Calculated properties

[HSE06 ΔSCF on r2SCAN+rVV10 geometries] SiO2(101) (α-cristobalite, 4.9 F nm⁻²), C atom (bonded to 3 H and C; C-C 1.52 Å) of intact adsorbed Hf(NEtMe)4, surface concentration Γ = 0.61 nm⁻² (remark: not checked against measurements): carbon 1s core-electron binding energy shift (ΔCEBE) from the C site with 3 H and one C as bonded neighbours in an isolated TEMAH molecule = 0.98 eV
[RPBE//r2SCAN+rVV10] bare amorphous HfO2, etch step *HfBr3 + HBr(g) → *HfBr3-Br + H (on 1 O), where Br is shared with Hf and Hf (HBr splitting its H-Br bond; once the site has reacted with 3 HBr), 1.19 nm² cell (remark: not checked against measurements; a higher saddle may lie on the way; a lower path may exist; a surface atom is also pulled from its site; one patch of a glass that a learned potential made; the saddle covers only a later part of the step; the saddle may be that of another motion): energy barrier from the start of the reaction path = 0.00 eV, transition-state energy relative to the separated reactants = -0.97 eV, overall activation barrier (maximum energy increase from any state to a subsequent one) = 0.12 eV
[ωB97X-D3(BJ)] the reactant complex of the gas-phase ligand exchange Ru(CH2CHCH2)2(cod) + AlCl3 → Ru(CH2CHCH2)(cod)Cl + Al(CH2CHCH2)Cl2, singlet; cod: 1,5-cyclooctadiene: Al–C separation for the bond created by the reaction = 2.20 Å, Mayer bond order (MBO) of the Al–C bond created during the reaction = 0.59
[r²SCAN] interstitial oxygen near the interface between amorphous HfO2 and the underlying amorphous In2O3, in amorphous HfO2, 3.4 Å away from interface 2, relaxed coordination 3 × Hf + 1 × O in charge state 0 and 3 × Hf in charge state -2 (remark: one site in one model; one charge is only metastable; the same calculation in HSE06 missed its lab check): (0/-1) charge transition level above the a-In2O3 VBM = 1.72 eV
[r²SCAN] amorphous In-Ga-Zn-O (In:Ga:Zn = 10:1:1), In atom (bonded to 5 O; 3.78 Å from the defect) at an O vacancy with one H 2.1 Å away (charge -1; as H on metal; the missing O was bonded to 3 In and 1 Zn; the metals nearest to the vacant site are In at 1.6 Å, In at 1.8 Å, Zn at 2.4 Å, In at 2.8 Å and In at 3.5 Å) (remark: not checked against measurements; a learned potential made the glass; it may ionize in a larger cell; metals trap two of the electrons, and in HSE06 such forms are almost never as stable as charge +1; without the cell's charged background, about 0.2 eV higher per unit of positive charge; with the core hole its sign may differ): initial-state contribution to the In 1s binding energy shift from the average over In atoms in the defect-free film = 0.19 eV, initial-state In 1s core-level shift (CLS) from the same atom's binding energy in the pristine structure = 0.07 eV
[rev-vdW-DF2] reaction chd* → cyclo[CH2CHCHCHCHCH]* + H* on Ru(0001) precovered with 2.9 tmm per nm², 1.02 nm² cell, chd: 1,3-cyclohexadiene, tmm: trimethylenemethane (remark: this method missed its lab check on clean surfaces' barriers; it binds differently on the clean surface): E_TS(covered) − E_TS(clean), both relative to the gas phase = 2.88 eV
[r2SCAN molecular dynamics] WS2, recoiling S atom, 2H polytype, bonded to 3 W, 150-atom cell at 0 K, at r2SCAN+rVV10's lattice, kicked along [-1 0.04 0.96 0.42], 4° from pointing at a bonded neighbour, on a line that passes 0.2 Å from the W atom 2.4 Å ahead, one trajectory after a recoil of 17.2 eV: recoil atom kinetic energy after 445.55 fs = 0.15 eV, recoil atom kinetic energy after 663.19 fs = 0.10 eV, recoil atom kinetic energy after 992.3 fs = 0.01 eV
[r²SCAN] amorphous In-Ga-Zn-O (In:Ga:Zn = 1:1:2), Zn atom (bonded to 4 O; 3.86 Å from the defect) at an O vacancy holding one H (charge -1; as H on metal; the missing O was bonded to 2 In and 2 Zn; nearest metals Zn at 1.9 Å, In at 2.1 Å, Zn at 2.7 Å, In at 3.0 Å and Ga at 3.2 Å) (remark: such values missed their lab check; a learned potential made the glass; metals trap two of the electrons, and in HSE06 such forms are almost never as stable as charge +1): nuclear quadrupole coupling constant C_Q of ⁶⁷Zn = 43.1 MHz, EFG asymmetry parameter η = 0.11
[HISS] C-type yttrium oxide, Fe_Y, Y site surrounded by 6 O atoms averaging 2.28 Å away, m_tot(q = 0) = 5 μB, m_tot(q = -1) = 4 μB (remark: such values missed their lab check): classical (Franck-Condon) emission energy for radiative electron capture at charge 0 = 1.50 eV, vertical excitation energy from the defect level to the CBM, initial charge state -1 = 4.20 eV
[r2SCAN molecular dynamics] rearranged form of amorphous Si3N4 with NH2 and NH, one impact of a neutral 25 eV He atom, incident along the normal, aimed at a point 0.1 Å from the highest Si atom, on a line that passes 0.60 Å from H 0.7 Å above the top and 0.66 Å from N at the top, slab at 0 K, depths below the host's highest atom, negative above it (remark: one trajectory, not a mean; a learned potential made the glass): projectile depth in the 0.4 fs snapshot = -3.45 Å, projectile depth in the 2.2 fs snapshot = -2.80 Å, projectile depth in the 4.1 fs snapshot = -2.15 Å, projectile depth in the 6 fs snapshot = -1.51 Å, projectile depth in the 8.2 fs snapshot = -0.88 Å, projectile depth in the 8.8 fs snapshot = -0.76 Å
[r2SCAN-D4//ωB97X-D3(BJ)] the gas-phase dissociation SeMe(OtBu) → Se(OtBu) + CH3 (remark: not checked against measurements): BDE at 0 K = 2.30 eV
[r2SCAN on HSE06 geometries] aluminum nitride, Ca_Al–C_N center, charge +1, spin 1/2, about Cs symmetry, nucleus: N with 4 Al at 1.87 to 1.90 Å, 5.18 Å from the atom with the most spin (remark: this charge is never the stable one; in a test radical the isotropic part was over 25% off the all-electron value): ¹⁴N Fermi contact hyperfine constant = -6.29 MHz, dipolar hyperfine coupling T of ¹⁴N (A∥ = A_iso + 2T) = -2.76 MHz
[r2SCAN+rVV10 on rev-vdW-DF2 geometries] clean tantalum (110) surface, ordered monolayer of the amine C10H6F17N (R-NH2 → RNH2*, R = 1H,1H,2H,2H-perfluorodecyl), coverage 2.61 molecules nm⁻², 1 per surface cell (remark: this kind of calculation missed its lab check; such changes were mostly too negative): Φ_coated − Φ_uncoated = -1.54 eV
[r²SCAN] Ni2Al3 (P-3m1), Pt migration by the vacancy mechanism, on Al's site, paired with a vacancy of Al (remark: this method missed its lab check; an upper bound): Q at fixed vacancy concentration = 1.04 eV
[r²SCAN] amorphous In-Ga-Zn-O (In:Ga:Zn = 4:1:1), In atom (bonded to 5 O; 3.57 Å from the defect) at an O vacancy (charge +2; the missing O was bonded to 3 In and 1 Ga; nearest metals Ga at 2.3 Å, In at 2.6 Å, In at 2.6 Å, In at 2.6 Å and Zn at 2.7 Å) (remark: not checked against measurements; a learned potential made the glass; without the cell's charged background, about 0.2 eV higher per unit of positive charge; with the core hole its sign may differ): initial-state contribution to the In 1s binding energy shift from the average over In atoms in the defect-free film = -0.01 eV, initial-state In 1s core-level shift (CLS) from the same atom's binding energy in the pristine structure = 0.04 eV
[r2SCAN+rVV10] polar Pca2_1 ZrO2(001) slab between the (110) faces of two tungsten electrodes shorted together, 8 cation planes thick, bcc W strained to fit the film, abrupt single-domain model, polarization counted from cubic fluorite, with 1 O added for each outermost cation at its top interface, polarized away from the top interface, planes counted from the interface that the polarization points away from (remark: not checked against measurements): DOS at the Fermi level in cation layer 1 = 0.034 per eV per cation, DOS at the Fermi level in cation layer 2 = 0.0018 per eV per cation, DOS at the Fermi level in cation layer 3 = 0.00014 per eV per cation, DOS at the Fermi level in cation layer 4 = 1.2e-05 per eV per cation, DOS at the Fermi level in cation layer 5 = 4.4e-05 per eV per cation, DOS at the Fermi level in cation layer 6 = 0.00056 per eV per cation
[HSE06 on r2SCAN+rVV10 geometries] P42/nmc-phase HfO2 whose cation sites are 6.25% Mg and whose O sites are 3.12% vacant, the vacancies compensating the dopant, Hf30Mg2O62 SQS supercell, one configuration, matched to the polar phase's (001) plane at -2% biaxial strain, own lowest-energy orientation (remark: the same calculation in r2SCAN+rVV10 missed its lab check; the tetragonal cell is distorted, and is tetragonal only on average): energy above the polar Pca2_1 film = -3.1 meV per formula unit
[r2SCAN with HSE06 band edges] rhombohedral PZT 50/50 (R3m), Fe_Zr (remark: less sure for a partly filled d or f shell; the host's gap is unsure; this method missed its lab check): (+1/−1) transition level above the valence band = 0.97 eV, (+1/−1) transition level below the conduction band = 2.91 eV, (−1/−2) double acceptor level above the valence band = 2.67 eV, (−1/−2) double acceptor level below the conduction band = 1.21 eV
[DD-PBE0 on HSE06 geometries] 4H-silicon carbide, Sc_Si–P_C center, 4H polytype, charge +1, spin 1/2, on the quasi-cubic site of C and the quasi-cubic site of Si, about Cs symmetry, nucleus: Sc with 4 C at 2.07 to 2.37 Å and 1 P at 2.43 Å, part of the defect, 2.14 Å from the atom with the most spin (remark: transition-metal guests' couplings missed their lab check): Fermi contact hyperfine coupling of ⁴⁵Sc = 26.2 MHz, axial ⁴⁵Sc HFC parameter b (A_∥ = A_iso + 2b) = 31.0 MHz
[rev-vdW-DF2] PH* on Co/Si-terminated CoSi2(110): q_ads (Bader) = -0.53 e, ΔΦ upon adsorption (1 adsorbate per 1.21 nm²) = -0.14 eV, upper end of the adsorbate's harmonic vibrational spectrum = 2258 cm⁻¹
[rev-vdW-DF2//r2SCAN+rVV10] HBr/monolayer MoSe2, freestanding, molecularly adsorbed at 0.66 per nm² (remark: not checked against measurements): adsorbate binding energy E_b (more negative = stronger binding) = -0.18 eV
[RPBE//rev-vdW-DF2] the reaction Ru(acac)2(CO)2* → Ru(CH3C(O)CC(CH3)O)(acac)(CO)2* + H* on Ru/Si-terminated CsCl-type RuSi(110), acac: acetylacetonate (remark: this method puts whole depositions too far uphill): Δ_rE for separately adsorbed species = -0.37 eV
[DD-r2SCAN] tetragonal hafnium silicate (I41/amd), Ti_Hf–Al_Si center, global-minimum configuration found for each charge state (remark: the supercell may bias an open shell's anisotropy; not checked against measurements): formation energy sensitivity to equibiaxial tensile strain in the (001) plane for the defect with charge 0, ∂E_form/∂ε = 110 meV/%, minimum ∂E_form/∂ε over orientations, uniaxial tension along [100] with lateral relaxation, charge state 0 = 13 meV/%, rate of change of the formation energy with uniaxial-stress tensile strain along [100], q = 0, highest value over orientations = 91 meV/%
[r2SCAN+rVV10 + harmonic transition-state theory on rescaled rev-vdW-DF2 geometries and vibrations] inward migration of H at the Al3Ti(110) surface with Al termination, most weakly bound H of a 10.0 atoms/nm² adlayer (7 per cell), others left on the surface, from its most stable surface site to the most stable site up to 2.15 Å deep, no tunneling (remark: not checked against measurements): log₁₀(k/s⁻¹) at 200 °C = 7.8, log₁₀(k/s⁻¹) at 300 °C = 8.7, log₁₀(k/s⁻¹) at 400 °C = 9.3
[r2SCAN+rVV10] low-k organosilicate glass (SiCOH) with a 1:3 CH3:Si ratio (Si30C10O55H30 supercell), reaction Si-O + HBr → Si-Br + H-O of one molecule with one Si-O bond, transition state of the attack on Si with 3 O and 1 C neighbours, at one 1.65 Å bond chosen for a low-lying TS, the departing O joined to 2 Si at 122° to the bond (remark: the glass is a bond-switching model): leaving-group distance d(Si–O_lg) at the attacked Si = 2.12 Å, interatomic distance from the attacked Si center to the Br of the reacting molecule = 2.43 Å, Br–H distance (Br from the molecule, H the transferred atom) = 2.32 Å, distance of the transferred hydrogen atom from the leaving oxygen atom = 0.97 Å
[rev-vdW-DF2//r2SCAN+rVV10] Si0.5Ge0.5(100)-2×1 with one H saturating the dangling bond of each dimer atom, etch step (*Ge)(*Si)(*SiH)Ge(OH) + H2O(g) + H2O(g) → (*Ge)(*Si)Ge(OH)2 + *SiH2 + H2O(g) (H2O breaking the Ge-Si dimer bond, with a second H2O as the proton's relay), reactive Ge (initial bond lengths to O, Si, Si, Ge of 1.81, 2.40, 2.48, 2.45 Å), scission of the 2.48 Å bond, 1.22 nm² supercell (remark: r2SCAN+rVV10 missed its lab check on barriers; a higher saddle may lie on the way; a lower path may exist; one random arrangement of the alloy; the saddle covers only part of the step): activation energy from the adsorbed state = 1.40 eV, transition-state energy relative to the separated reactants = 0.49 eV, backward activation energy E_a,b (adsorbed products as reference) = 1.16 eV
[r²SCAN] amorphous In-Ga oxide (In:Ga = 2:1), Ga atom (neighbours O at 1.88, 1.90, 1.95 and 2.18 Å; H at 1.68 Å; nearest metal In at 3.14 Å; 1.68 Å from the defect) at interstitial H (charge -1; as H on metal; nearest metals Ga at 1.7 Å, In at 1.9 Å, Ga at 3.0 Å, In at 3.2 Å and In at 3.4 Å) (remark: such values missed their lab check; a learned potential made the glass; the structure isn't a minimum in HSE06; usually not the lowest form at this charge): quadrupole interaction constant C_Q of the ⁷¹Ga nucleus = 27.3 MHz, EFG asymmetry parameter η = 0.81
[TASK on r2SCAN geometries] GaN (P63mc) with Zr on 1.39% of the Ga sites (6.1×10²⁰ cm⁻³), periodic array of neutral dopants, at the undoped r2SCAN lattice, no spin-orbit coupling (remark: the same calculation in HSE06 missed its lab check): E_F − E_VBM = 3.939 eV, absorption-edge blueshift = 1.083 eV, electron optical effective mass = 0.370 mₑ, ω_p (unscreened) = 1.51 eV
[rev-vdW-DF2] I adatom on Ir(111) precovered with 11.6 F atoms per nm², periodic surface cell of 1.03 square nanometres (remark: this method missed its lab check on clean surfaces): adsorption energy ΔE_ads (exothermic negative) = -3.66 eV, change in E_ads with respect to the pristine surface (positive = less strongly bound) = -0.54 eV
[r²SCAN] a-In-Ga-O (cation ratio In:Ga = 3:1), O atom (bonded to 2 In and 1 Ga; 3.62 Å from the defect) at an O vacancy (charge +2; the missing O was bonded to 2 In and 2 Ga; nearest metals Ga at 2.2 Å, Ga at 2.3 Å, In at 2.3 Å, In at 2.4 Å and Ga at 3.6 Å) (remark: not checked against measurements; a learned potential made the glass; without the cell's charged background, about 0.2 eV higher per unit of positive charge; with the core hole its sign may differ): initial-state contribution to the O 1s binding energy shift from the average over O atoms in the defect-free film = 0.11 eV, initial-state O 1s core-level shift (CLS) from the same atom's binding energy in the pristine structure = 0.02 eV
[r2SCAN ΔSCF] corundum (alumina), O_i–Y_Al center, charge 0, atom: Y with 7 O at 2.08 to 2.36 Å, part of the defect (remark: such values missed their lab check, which had only other elements): Y 3d core-level binding energy shift relative to substitutional Y on the Al site in charge state 0 = -0.15 eV, initial-state term of ΔE_B(Y 3d) (reference: Y on the Al site, defect charge 0) = -0.14 eV, Y 3d XPS shift due to final-state effects (referenced to yttrium substituting for aluminum in the 0 charge state) = -0.01 eV
[harmonic transition-state theory on rev-vdW-DF2] the reaction SiI2OH* → SiI2* + OH* on Si-terminated Mo5Si3(110) (remark: this method missed its lab check on barriers): decadic logarithm of the forward rate coefficient in s⁻¹ at 200 °C = 7.4, decadic logarithm of the forward rate coefficient in s⁻¹ at 300 °C = 8.4, decadic logarithm of the forward rate coefficient in s⁻¹ at 400 °C = 9.1, lg(k_rev/s⁻¹) at 300 °C, site-normalised, unit coverages = 7.4